DFT results

Q: What does r2SCAN+rVV10 give for CoGeS4 (P-1)?
A: The volumetric mass density is 3.43 g cm⁻³, the energy relative to competing phases is 52 meV per atom and the energy of cohesion is 3.96 eV per atom.

Q: What does r2SCAN+rVV10 give for Ge5C2F2 (No. 63)?
A: The volumetric mass density is 4.94 g cm⁻³, the energy relative to competing phases is 300 meV per atom, the energy of cohesion is 4.61 eV per atom and the density of states at the Fermi level is 0.15 per eV per atom.

Q: What does DFT-r2SCAN give for Ca3GeS2 (No. 63)?
A: The volumetric mass density is 3.00 g cm⁻³, the energy relative to competing phases is 41 meV per atom, the energy of cohesion is 4.52 eV per atom and the density of states at the Fermi level is 0.24 per eV per atom.

Q: What does r2SCAN+rVV10 give for Mn3SiSe5 (Pmn21)?
A: The volumetric mass density is 4.95 g cm⁻³, the energy relative to competing phases is 31 meV per atom and the energy of cohesion is 3.95 eV per atom.